Computed values

interstitial O atom in the vicinity of the a-Al<sub>2</sub>O<sub>3</sub>/a-InGaZnO<sub>4</sub> interface (5.3 Å into the amorphous InGaZnO4 from interface 2, bonded to 1 Ga + 1 O + 1 Zn at charge +2, bonded to 1 Ga + 2 In at charge -2) was studied in TASK (remark: one site in one model; a metastable level in HSE06; the same calculation in HSE06 missed its lab check), where its transition level above valence band of amorphous InGaZnO4 (0/-1) equals 1.11 eV.

V_O–N complex near the a-SiO<sub>2</sub>/a-InGaZnO<sub>4</sub> interface (2.2 Å into the a-InGaZnO<sub>4</sub> from interface 1) was studied in TASK (remark: one site in one model; a metastable level in HSE06; the glass itself may hold the carrier; a nearby site is lower; a lower state of another sort isn't counted; includes a wider rearrangement of the stack; the same calculation in HSE06 missed its lab check), where its transition level above valence band of amorphous InGaZnO4 (+3/+2) equals 0.75 eV.

Within HISS, interstitial O atom in the vicinity of the a-HfO<sub>2</sub>/a-InGaZnO<sub>4</sub> interface (1.8 Å into the amorphous HfO2 from interface 1, bonded to 3 Hf at charge +2, bonded to 1 Ga + 2 Hf + 1 In at charge -2) (remark: one site in one model; a metastable level in HSE06; the defect moves or rebonds away from this site; not converged with the cell's size; the same calculation in HSE06 missed its lab check) is found to have a transition level above valence band of amorphous InGaZnO4 (+2/+1) of 2.50 eV.